Calculated properties

crystal; space group; system; theory; smallest-magnitude principal value of the ¹⁷O hyperfine tensor [MHz]; oxygen-17 hyperfine interaction tensor eigenvalue with the middle absolute value [MHz]; largest-magnitude principal value of the ¹⁷O hyperfine tensor [MHz]; core correction A_1c to the ¹⁷O Fermi-contact hyperfine coupling [MHz]
monoclinic ZrO2; P21/c; Nb on Zr's site, charge 0, spin 1/2, about C1 symmetry, nucleus: O with 2 Zr at 2.07 to 2.08 Å and 1 Nb at 2.08 Å, 2.08 Å from the atom with the most spin; DFT-HSE06; -1.73; 4.18; 4.79; -0.17